Simulation summary

quartz (SiO$_{2}$) (space group P3$_{2}$21, No. 154), silicon-site germanium adjacent to a vacant oxygen site, total magnetic moment 1 μB for q = -1 and 0 μB for q = -2 by r2SCAN meta-GGA (remark: the same atoms are lower as another defect; such values missed their lab check) -> relaxation energy in charge state -1, from the equilibrium geometry of charge state -2 1.38 eV, Huang–Rhys factor on the q = -1 potential energy surface, starting from the q = -2 structure 48, energy of the effective phonon mode at charge -1, 1D configuration coordinate for the -1/-2 transition 23 meV, relaxation energy in charge state -2, from the equilibrium geometry of charge state -1 1.35 eV, Huang–Rhys factor on the q = -2 potential energy surface, starting from the q = -1 structure 42, energy of the effective phonon mode at charge -2, 1D configuration coordinate for the -1/-2 transition 26 meV
ZnSe, zinc-site tin, total magnetic moment 0 μB for q = +2 and 1 μB for q = +1 by HISS (remark: from an extrapolated curve; such barriers missed their lab check, and real ones can be far lower) -> classical e⁻ capture barrier (CCD curve crossing, q$_{initial}$ = +2) 0.28 eV
the reaction (MeCp)* → cyclo[C(CH2)CHCHCHCH]* + H* on Si-terminated HfSi(210) (axes b < c < a) by optB88-vdW//rev-vdW-DF2 (remark: not checked against measurements) -> reaction energy relative to isolated adsorbed species, without coadsorbate interactions 0.34 eV
near-interface indium vacancy at the Al$_{2}$O$_{3}$/In$_{0.5}$Ga$_{0.5}$As(001) interface with cation termination, 6.4 Å into the In0.5Ga0.5As from interface 2, the lower cation-terminated (001) face of In0.5Ga0.5As against Al2O3, at a site bonded to 4 As by HSE06 hybrid DFT (remark: one site in one model; one charge is only metastable; the defect moves or rebonds away from this site; this method missed its lab check; includes rebonding) -> vertical charge transition level above the In$_{0.5}$Ga$_{0.5}$As VBM (charge +2 → +3) -0.35 eV, lattice relaxation energy following the vertical +2 → +3 transition 0.99 eV, mass-weighted distortion ΔQ (+3/+2) 32.9 amu^½ Å
amorphous Ga-Zn oxide (Ga:Zn = 1:5), Ga atom (with a share of the trapped electrons; neighbours O at 1.88, 1.89 and 1.97 Å; nearest metal Zn at 2.38 Å; 4.63 Å from the defect) at an O vacancy holding one H (charge -1; as H on metal; the missing O was bonded to 1 Ga and 3 Zn; nearest metals Ga at 1.7 Å, Zn at 1.8 Å, Zn at 2.3 Å, Zn at 2.6 Å and Zn at 3.1 Å) by r2SCAN meta-GGA (remark: a learned potential made the glass; it may ionize in a larger cell; metals trap two of the electrons, and in HSE06 such forms are almost never as stable as charge +1) -> increase in s-electron count within the atomic sphere relative to the same atom without the defect 0.14
H–H bond cleavage (H$_{2}$* → 2 H*) on Rh(211) at a Cp precoverage of 2.2 per nm², supercell area of 1.78 nm² by optB88-vdW//rev-vdW-DF2 (remark: not checked against measurements; the layer rearranges into a higher form than its reference, and a lower one may exist; it may split as it lands) -> reaction energy relative to isolated adsorbed species, without coadsorbate interactions -0.71 eV
W/O/W sandwich with bcc (001) leads and an O coverage of 3.3 atoms/nm², bottom-up layer sequence, 0° between close-packed rows by DFT (PBEsol) (remark: the same calculation in r2SCAN missed its lab check; an idealized interface) -> W$_{sep}$,min 6.69 J/m^2
InAlP$_{2}$ (space group P-4m2) with 12.5% of the Al atoms replaced by Ge (1.4×10²¹ cm⁻³), ordered-alloy model without spin-orbit coupling, periodic arrangement of neutral dopant atoms, undoped bulk r2SCAN cell dimensions by r2SCAN meta-GGA (remark: not checked against measurements) -> theoretical average energy of the spin-majority Ge s gap state, referenced to the valence-band maximum 1.57 eV, theoretical bottom of the majority-spin Ge s level in the gap above the valence band edge 1.33 eV, theoretical top of the majority-spin Ge s impurity band in the band gap, measured from the valence band maximum 1.69 eV, filling of the majority-spin Ge s level in the gap 95 %, majority-spin Ge s gap-level weight on Ge 28 %
AlN, aluminum-site boron adjacent to aluminum-site calcium, charge 0, spin 1/2, about Cs symmetry, nucleus: Al with 4 N at 1.82 to 1.91 Å, 1.91 Å from the atom with the most spin, mean of 2 alike by r2SCAN on HSE06 geometries (remark: the isotropic part lacks core polarization) -> ²⁷Al Fermi contact coupling A$_{iso}$ -26.7 MHz, ²⁷Al anisotropic hyperfine constant b (A∥ = a + 2b) 0.97 MHz
anatase TiO2 with 1 Zn for Ti and 2 Sb for Ti in 16 formula units, lowest arrangement found, stress-free, space group C2 by r2SCAN+rVV10 (remark: not checked against measurements) -> max. O displacement from ideal site 0.16 Å
monoclinic ZrO$_{2}$, zirconium-site ruthenium, charge -3, spin 1/2, about C1 symmetry, nucleus: Zr with 7 O at 2.12 to 2.30 Å and 1 Ru at 2.68 Å, 2.68 Å from the atom with the most spin by HSE06 hybrid DFT (remark: hardly checked against measurements for such a metal; this charge is never the stable one; the isotropic part lacks core polarization) -> axial hyperfine parameter b of ⁹¹Zr (defined by A∥ = a + 2b) 1.20 MHz
short-circuited W(110)/Pca2_1-Hf$_{0.5}$Zr$_{0.5}$O$_{2}$(001)/W(110) heterostructure, film: ordered alloy of 8 cation planes, electrodes: bcc W strained to the film, interfaces: abrupt, single domain, P reference: cubic fluorite, added F at top interface: 1/2 per outermost cation, P direction: away from top interface by r2SCAN+rVV10 (remark: not checked against measurements) -> out-of-plane electric field in the film (negative when opposite to the polarization) 3.6 MV/cm
HfZrO4 (space group Pc), Al on Zr's site next to a vacancy of O, polar orthorhombic phase, Hf and Zr in alternate (001) planes, charge 0, spin 1/2, on the O site with 2 Hf and 2 Zr at a mean 2.19 Å, about C1 symmetry, nucleus: Hf with 6 O at 2.03 to 2.23 Å, 3.52 Å from the atom with the most spin by r2SCAN on HSE06 geometries (remark: hardly checked against measurements for such a metal; the isotropic part lacks core polarization) -> isotropic component of the ¹⁷⁷Hf hyperfine tensor 84.3 MHz, ¹⁷⁷Hf anisotropic hyperfine parameter b (A∥ = a + 2b) 9.94 MHz
Si, zinc on a lattice site adjacent to lithium in an interstitial position, charge 0, spin 1/2, about C1 symmetry, nucleus: Si with 4 Si at 2.35 to 2.36 Å, 3.81 Å from the atom with the most spin by DD-PBE0 on HSE06 geometries (remark: probably depends on the cell's size) -> Voronoi atomic spin population ρ 0.020 electrons
amorphous In-Ga-Zn oxide (In:Ga:Zn = 5:1:6), O atom (bonded to 3 In; 2.58 Å from the defect) at interstitial H (charge +1; as a hydroxyl; nearest metals Zn at 2.4 Å, Ga at 2.5 Å, In at 2.7 Å, In at 2.7 Å and In at 3.0 Å) by LAK on r2SCAN geometries (remark: such values missed their lab check; a learned potential made the glass; includes a lasting rearrangement of the glass) -> ¹⁷O C_Q 3.87 MHz
amorphous InGaZnO_x (In/Ga/Zn molar ratio 1/3/2), O atom (bonded to 2 Ga and 1 Zn; 2.78 Å from the defect) at an O vacancy holding two H (charge +2; as one H on metal and a hydroxyl; the missing O was bonded to 1 Ga and 3 Zn; nearest metals Zn at 1.8 Å, Zn at 1.9 Å, Ga at 2.2 Å, Zn at 2.9 Å and Ga at 3.3 Å) by HSE06 on r2SCAN geometries (remark: such values missed their lab check; a learned potential made the glass) -> ¹⁷O C_Q 6.26 MHz
surface step Al(CH$_{3}$)$_{2}$Cl$_{2}$* → Al(CH$_{3}$)Cl$_{2}$* + CH$_{3}$* on Al-terminated ZrAl$_{3}$(110) with the D0₂₃ structure by harmonic transition-state theory on r2SCAN+rVV10//rev-vdW-DF2 (remark: the same calculation in rev-vdW-DF2 missed its lab check on barriers; the saddle is mainly another motion than the bond's breaking; further bonds break past the saddle) -> log10(k$_{1}$/s⁻¹), forward step, T = 200 °C 6.8, log10(k$_{1}$/s⁻¹), forward step, T = 300 °C 7.8, log10(k$_{1}$/s⁻¹), forward step, T = 400 °C 8.5, log10 of the reverse rate coefficient in s⁻¹ per surface site at 300 °C, for unit coverages of the reacting species 3.7
a shorted capacitor of polar (Pca21) Hf0.5Zr0.5O2 (001) between Si-ended CoSi2(001) electrodes, 8 cation planes thick, ordered alloy, fluorite-type CoSi2 strained to fit the film, abrupt single-domain model, polarization counted from cubic fluorite, with 1/2 F added for each outermost cation at its top interface by TASK on r2SCAN+rVV10 geometries (remark: not checked against measurements; the electrode is strained by up to 5.1%; an electrode reconstructed) -> ferroelectric modulation of the two-interface mean electron barrier (P↑ minus P↓) -0.06 eV
zinc-blende InP (space group F-43m), Sn on In's site next to interstitial H, in its lowest form at each charge by HSE06 hybrid DFT -> V$_{rel}$ (q = 0) 9.0 Å3, rate of change of formation energy with (001) in-plane biaxial tensile strain at charge 0 -36 meV/%, strain derivative of the defect formation energy for uniaxial stress along [110] (tensile strain positive), charge state 0, minimum over defect orientations -38 meV/%, rate of change of the formation energy with uniaxial-stress tensile strain along [110], q = 0, highest value over orientations 2 meV/%
amorphous Si3N4 with 4.3 NH2 and 4.3 NH per nm², etch step (*N)2SiF2 + HF(g) → (*N)SiF3 + *NH (HF breaking the Si-N back bond, with a neighbouring group of the surface as the proton's relay; once the site has reacted with 1 HF), at the Si that starts bonded to F at 1.59, F at 1.60, N at 1.72 and N at 1.73 Å, whose 1.73 Å bond breaks, 1.16 nm² cell by transition-state theory on RPBE//r2SCAN+rVV10 (remark: r2SCAN+rVV10 missed its lab check on barriers; its edge-sharing tetrahedra may be unusually reactive; one patch of a glass that a learned potential made; one site of one small amorphous model; the surface is metastable, as it has a lower form) -> log10 of the rate of passage through the TS in s⁻¹ per free site from the gas-phase reactant at 1 Torr and 250 °C -1.0, log10 of the rate of passage through the TS in s⁻¹ per free site from the gas-phase reactant at 1 Torr and 600 °C 0.8, log10(k/s⁻¹) for barrier crossing from the adsorbed state at 25 °C -0.3, log10(k/s⁻¹) for barrier crossing from the adsorbed state at 250 °C 5.6, log10(k/s⁻¹) for barrier crossing from the adsorbed state at 600 °C 8.8
wurtzite GaN (space group P63mc), B on Ga's site next to interstitial N, charge -1, Cs symmetry, local vibrational mode: the 3rd highest of 10, shared by the defect's N and B by PBEsol at r2SCAN's lattice -> vibrational frequency in the harmonic approximation 811 cm⁻¹
Hf(NH$_{2}$)(HI)I adsorbed on HfN(100) exposing both Hf and N atoms by r2SCAN+rVV10//rev-vdW-DF2 (remark: the same calculation in rev-vdW-DF2 missed its lab check; some starts fell apart, so it may be short-lived) -> E$_{form}$ using solid Hf and HI, NH$_{3}$ and H$_{2}$ gases as references -4.28 eV
a-InGaZnO$_{4}$ with 6.9 surface OH sites per nm², gain peak (mostly the O-H stretch of hydrogen-bonded OH bonded to Ga) in the infrared difference spectrum (after less before, reacting groups only, field normal to the surface, 20 cm-1 line width) of the step O-H* + Si(OEt)4 → O-Si(OEt)3* + EtOH, 1.2 nm² surface cell by r2SCAN+rVV10 (remark: not checked against measurements; one small patch, and a learned potential made the glass; the product may have lower forms) -> gain in integrated IR intensity per cell, taken as that of one line of matching height 42 km/mol
bare α-Al2O3(0001), surface Al atom (bonded to 3 O, and to Cl of the adsorbate; 0.5 Å above the adsorbate-free surface's top heavy atom) beside reacted WOCl4 (split into Cl2OW (on Al and O) and 2 × Cl (on Al)), coverage 0.73 per nm² by PBEsol ΔSCF on r2SCAN+rVV10 geometries (remark: its lab check passed, but had no case like this; its calibration, in a metal, may not carry over; other products may be lower) -> E$_{B}$(Al 2p3/2) (adsorbate-free surface E$_{vac}$ = 0, calibrated to one experimental line) 77.91 eV